Computed values

formula & symmetry & case & theory & remark & result \\
\hline
SnZnCdGeO$_{6}$ & R3 & [0001]–[1$\bar{1}$00] shear strain: +1.8% & SevenNet-l3i5 (machine-learned potential) & - & energy relative to the unstrained cell 0.249 meV/atom; shear stress 0.373 GPa \\
WTiSi$_{4}$ & Amm2 & under biaxial strain of -2.4% in the (001) plane & TPSS & doubtful & energy relative to the unstrained cell 15.22 meV/atom \\